Formula, Symmetry, System, Theory, Remark, Defect formation energy [eV]
Al₂GaY₈, No. 2, "neutral aluminum self-interstitial, relative to the pure elements, supercell of 33 atoms", HSE06, doubtful: it includes the strain energy of another functional's geometry, -0.14
Ga₁₂ZrSc₃, No. 123, "neutral scandium vacancy (site 1 of 2), relative to the pure elements, supercell of 32 atoms", r2SCAN+rVV10, -, 2.64